Calculated properties

We ran DFT (r2SCAN) on AuTiZr2 [P4/mmm, tetragonal] and found that its phonon-limited basal-plane resistivity at 300 K is 52.90 μΩ cm, its phonon-limited resistivity along the c axis at 300 K is 108.8 μΩ cm, its EPC constant λ is 0.581 and its conduction-electron mean free path at 300 K is 2.930 nm. We ran DFT (r2SCAN) on Ag3B [P6322, hexagonal] and found that its phonon-limited basal-plane resistivity at 300 K is 115.0 μΩ cm, its phonon-limited resistivity along the c axis at 300 K is 68.05 μΩ cm, its EPC constant λ is 0.500 and its conduction-electron mean free path at 300 K is 8.425 nm. We ran DFT (r2SCAN) on Pd4GeSi [P4mm, tetragonal] (on the lattice of Ni4GeSi) and found that its phonon-limited basal-plane resistivity at 300 K is 10.96 μΩ cm, its phonon-limited resistivity along the c axis at 300 K is 13.74 μΩ cm, its EPC constant λ is 0.166 and its conduction-electron mean free path at 300 K is 27.52 nm. We ran DFT (r2SCAN) on GaAuCa4 [P4/mmm, tetragonal] (on the lattice of Sr4AuGa) and found that its phonon-limited basal-plane resistivity at 300 K is 33.23 μΩ cm, its phonon-limited resistivity along the c axis at 300 K is 37.35 μΩ cm, its EPC constant λ is 0.342 and its conduction-electron mean free path at 300 K is 7.794 nm. When Zr2Ni2GeSi [P4mm] (on the lattice of Nb2Ni2GeSi) is calculated with DFT (PBEsol), the phonon-limited basal-plane resistivity at 300 K is 25.31 μΩ cm, the phonon-limited resistivity along the c axis at 300 K is 27.57 μΩ cm, the EPC constant λ is 0.204 and the conduction-electron mean free path at 300 K is 9.023 nm. We ran DFT (PBEsol) on Al2Ag3La [P6/mmm, hexagonal] and found that its phonon-limited basal-plane resistivity at 300 K is 43.87 μΩ cm, its phonon-limited resistivity along the c axis at 300 K is 28.88 μΩ cm, its EPC constant λ is 0.598 and its conduction-electron mean free path at 300 K is 4.432 nm. When Co2NiSi6 [P-3m1] is calculated with DFT (PBEsol), the phonon-limited basal-plane resistivity at 300 K is 7.677 μΩ cm, the phonon-limited resistivity along the c axis at 300 K is 9.628 μΩ cm, the EPC constant λ is 0.272 and the conduction-electron mean free path at 300 K is 15.94 nm. We ran DFT (r2SCAN) on AlAgY [P-62m, hexagonal] (on the lattice of YCuAl) and found that its phonon-limited basal-plane resistivity at 300 K is 34.90 μΩ cm, its phonon-limited resistivity along the c axis at 300 K is 14.85 μΩ cm, its EPC constant λ is 0.275 and its conduction-electron mean free path at 300 K is 8.522 nm. We ran DFT (r2SCAN) on SnTa4C2P [P-6m2, hexagonal] and found that its phonon-limited basal-plane resistivity at 300 K is 20.59 μΩ cm, its phonon-limited resistivity along the c axis at 300 K is 47.81 μΩ cm, its EPC constant λ is 0.573 and its conduction-electron mean free path at 300 K is 5.229 nm. We ran DFT (r2SCAN) on CuIrAg [P4/nmm, tetragonal] and found that its phonon-limited basal-plane resistivity at 300 K is 15.52 μΩ cm, its phonon-limited resistivity along the c axis at 300 K is 55.77 μΩ cm, its EPC constant λ is 0.507 and its conduction-electron mean free path at 300 K is 4.805 nm. When Ag5Pt [P-6m2, hexagonal] is calculated with DFT (r2SCAN), the phonon-limited basal-plane resistivity at 300 K is 2.319 μΩ cm, the phonon-limited resistivity along the c axis at 300 K is 4.734 μΩ cm, the EPC constant λ is 0.185 and the conduction-electron mean free path at 300 K is 39.18 nm. When Ir3Ru [I4/mmm, tetragonal] is calculated with DFT (r2SCAN), the phonon-limited basal-plane resistivity at 300 K is 5.771 μΩ cm, the phonon-limited resistivity along the c axis at 300 K is 6.009 μΩ cm, the EPC constant λ is 0.471 and the conduction-electron mean free path at 300 K is 7.385 nm. We ran DFT (r2SCAN) on Al2CuHf [P4/mmm, tetragonal] and found that its phonon-limited basal-plane resistivity at 300 K is 12.64 μΩ cm, its phonon-limited resistivity along the c axis at 300 K is 9.803 μΩ cm, its EPC constant λ is 0.250 and its conduction-electron mean free path at 300 K is 13.39 nm. We ran DFT (r2SCAN) on ZnAg6Al [P-6m2] and found that its phonon-limited basal-plane resistivity at 300 K is 8.145 μΩ cm, its phonon-limited resistivity along the c axis at 300 K is 5.511 μΩ cm, its EPC constant λ is 0.334 and its conduction-electron mean free path at 300 K is 16.65 nm. When HfTi2Sb [P4/mmm, tetragonal] (on the lattice of Ti2NbSb) is calculated with DFT (r2SCAN), the phonon-limited basal-plane resistivity at 300 K is 70.27 μΩ cm, the phonon-limited resistivity along the c axis at 300 K is 45.72 μΩ cm, the EPC constant λ is 0.599 and the conduction-electron mean free path at 300 K is 2.456 nm. We ran DFT (r2SCAN) on Pt2LaSi [R-3m, rhombohedral] and found that its phonon-limited basal-plane resistivity at 300 K is 13.28 μΩ cm, its phonon-limited resistivity along the c axis at 300 K is 46.44 μΩ cm, its EPC constant λ is 0.406 and its conduction-electron mean free path at 300 K is 8.117 nm.